Simulation summary

Formula & Case & Functional & Remark & Result \\
\hline
amorphous In-Ga mixed oxide with a molar In-to-Ga ratio of 1:5 & Ga atom (neighbours O at 1.83, 1.85 and 1.90 Å; nearest metal Ga at 3.15 Å; 1.72 Å from the defect) at an O vacancy (charge +1; the missing O was bonded to 3 Ga; nearest metals Ga at 1.7 Å, Ga at 1.8 Å, Ga at 2.3 Å, Ga at 2.7 Å and Ga at 3.4 Å) & HSE06 on r2SCAN geometries & a learned potential made the glass; the structure isn't a minimum in HSE06; this form is never the stable one in HSE06 & spin-up minus spin-down s-electron count in the atomic PAW sphere 0.038 electrons; n$_{p}$↑ − n$_{p}$↓ within the atomic PAW sphere 0.055 electrons; on-site d spin population (PAW sphere) 0.014 electrons \\
amorphous In-Zn mixed oxide with a molar In-to-Zn ratio of 1:2 & Zn atom (neighbours O at 1.98, 2.02, 2.03 and 2.26 Å; H at 1.71 Å; nearest metal Zn at 3.05 Å; 1.71 Å from the defect) at an O vacancy holding two H (charge +1; as two H on metals; the missing O was bonded to 1 In and 3 Zn; nearest metals Zn at 1.7 Å, In at 1.9 Å, Zn at 2.2 Å, Zn at 2.7 Å and In at 3.2 Å) & HSE06 on r2SCAN geometries & a learned potential made the glass; this form is never the stable one in HSE06 & spin-up minus spin-down s-electron count in the atomic PAW sphere -0.001 electrons; n$_{p}$↑ − n$_{p}$↓ within the atomic PAW sphere 0.007 electrons; on-site d spin population (PAW sphere) 0.032 electrons \\
amorphous InGaZnO4 & O atom (neighbours Ga at 1.81 Å (which has 4 O), Zn at 1.92 Å (4 O), Zn at 2.04 Å (5 O); 2.57 Å from the defect) at interstitial H (charge 0; as H on metal; nearest metals Zn at 1.7 Å, In at 2.2 Å, Ga at 2.7 Å, Ga at 3.1 Å and Ga at 3.2 Å) & LAK on r2SCAN geometries & a learned potential made the glass; the structure isn't a minimum in HSE06; this form is never the stable one in HSE06 & spin-up minus spin-down s-electron count in the atomic PAW sphere 0.003 electrons; n$_{p}$↑ − n$_{p}$↓ within the atomic PAW sphere 0.124 electrons \\
amorphous In-Ga-Zn oxide (In:Ga:Zn = 5:1:6) & Ga atom (neighbours O at 1.78, 1.84, 1.84 and 1.90 Å; nearest metal Zn at 2.82 Å; 3.33 Å from the defect) at interstitial H (charge 0; as H on metal; nearest metals Zn at 1.7 Å, Zn at 1.7 Å, In at 3.0 Å, Ga at 3.3 Å and Zn at 3.7 Å) & DFT-r2SCAN & a learned potential made the glass; the structure isn't a minimum in HSE06; this form is never the stable one in HSE06 & spin-up minus spin-down s-electron count in the atomic PAW sphere -0.001 electrons; n$_{p}$↑ − n$_{p}$↓ within the atomic PAW sphere -0.002 electrons; on-site d spin population (PAW sphere) 0.002 electrons \\
amorphous Ga-Zn mixed oxide with a molar Ga-to-Zn ratio of 1:1 & O atom (neighbours Ga at 1.86 Å (which has 4 O), Ga at 1.88 Å (4 O), Zn at 2.12 Å (5 O); H at 2.27 Å; 2.27 Å from the defect) at interstitial H (charge 0; as H on metal; nearest metals Zn at 1.8 Å, Zn at 1.9 Å, Ga at 2.5 Å, Ga at 3.2 Å and Zn at 3.5 Å) & LAK on r2SCAN geometries & a learned potential made the glass; the structure isn't a minimum in HSE06; this form is never the stable one in HSE06 & spin-up minus spin-down s-electron count in the atomic PAW sphere 0.003 electrons; n$_{p}$↑ − n$_{p}$↓ within the atomic PAW sphere 0.086 electrons \\
a-InGaZnO (In:Ga:Zn = 1:3:2) & In atom (neighbours O at 2.06, 2.06, 2.07, 2.23 and 2.38 Å; nearest metal Ga at 3.05 Å; 3.43 Å from the defect) at an O vacancy (charge +1; the missing O was bonded to 1 In, 1 Ga and 1 Zn; nearest metals Ga at 1.7 Å, Zn at 2.0 Å, In at 2.5 Å, Ga at 3.1 Å and In at 3.4 Å) & LAK on r2SCAN geometries & a learned potential made the glass; this form is never the stable one in HSE06 & spin-up minus spin-down s-electron count in the atomic PAW sphere -0.001 electrons; n$_{p}$↑ − n$_{p}$↓ within the atomic PAW sphere -0.003 electrons; on-site d spin population (PAW sphere) 0.000 electrons \\
amorphous Ga-Zn oxide (Ga:Zn = 1:2) & Zn atom (neighbours O at 1.86 and 1.98 Å; nearest metal Zn at 2.69 Å; 4.74 Å from the defect) with the most spin in its sphere at an O vacancy holding one H (charge 0; as H on metal; the missing O was bonded to 1 Ga and 2 Zn; nearest metals Ga at 1.8 Å, Zn at 1.9 Å, Zn at 2.1 Å, Zn at 3.0 Å and Ga at 3.4 Å) & HSE06 on r2SCAN geometries & a learned potential made the glass; this form is never the stable one in HSE06 & spin-up minus spin-down s-electron count in the atomic PAW sphere 0.126 electrons; n$_{p}$↑ − n$_{p}$↓ within the atomic PAW sphere 0.079 electrons; on-site d spin population (PAW sphere) 0.002 electrons \\
amorphous In-Ga oxide (In:Ga = 1:1) & O atom (neighbours Ga at 1.84 Å (which has 4 O), In at 2.06 Å (4 O), In at 2.27 Å (6 O); H at 2.05 Å; 2.05 Å from the defect) at interstitial H (charge 0; as H on metal; nearest metals In at 1.9 Å, Ga at 2.3 Å, In at 2.5 Å, Ga at 2.9 Å and In at 3.1 Å) & DFT-r2SCAN & a learned potential made the glass; the structure isn't a minimum in HSE06; this form is never the stable one in HSE06 & spin-up minus spin-down s-electron count in the atomic PAW sphere 0.004 electrons; n$_{p}$↑ − n$_{p}$↓ within the atomic PAW sphere 0.128 electrons \\